In6P2AsSb3 (P3m1) by PET-OMat-S (machine-learned potential) -> G_Hill 20.71 GPa, aggregate Young's modulus Y (VRH) 53.44 GPa, elastic stiffness constant C11 72.08 GPa, elastic stiffness constant C12 28.16 GPa, elastic stiffness constant C13 24.46 GPa, elastic stiffness constant C33 83.59 GPa